formula	space group	system	theory	remark	substitutional energy [eV]
Sr-Mg-Ag compound Sr2MgAg	Fm-3m	lanthanum dopant on a strontium site, 1 in 16	rSCAN	doubtful: it includes the strain energy of another functional's geometry	-0.18
chalcopyrite InAgSe2	I-42d	thallium dopant on an indium site, 1 in 8	TM	doubtful: it includes the strain energy of another functional's geometry	1.00
lanthanum scandium aluminum oxide La2ScAlO6	P2_1/c	calcium dopant on a scandium site, 1 in 4	HSE06	doubtful: it includes the strain energy of another functional's geometry	5.99
tin telluride SnTe2	Pa-3	selenium dopant on a tellurium site, 1 in 16	optPBE-vdW	doubtful: it includes the strain energy of another functional's geometry	-0.05